We ran LAK on r2SCAN geometries on an In atom (bonded to 6 O; 2.95 Å from the defect) at an O vacancy holding one H (charge -1; as H on metal; the missing O was bonded to 2 In and 1 Ga; nearest metals Ga at 2.1 Å, Ga at 2.3 Å, In at 2.6 Å, In at 2.8 Å and In at 3.5 Å) in InGaZnO4 (amorphous) (remark: such values missed their lab check, which had only other elements; a learned potential made the glass; it may ionize in a larger cell; metals trap two of the electrons, and in HSE06 such forms are almost never as stable as charge +1) and found that its nuclear quadrupole interaction constant C_Q(¹¹⁵In) is 171 MHz.